CoIrGe2 [Pmn21], -2% uniaxial strain along [010] / PET-MAD-S 1.6 (machine-learned potential) / lowest optical phonon at the zone centre (negative if imaginary) 87.62 cm⁻¹
Al3Ag [P2_1/m] / DFT (PBEsol) / phonon-limited resistivity at 300 K 7 μΩ cm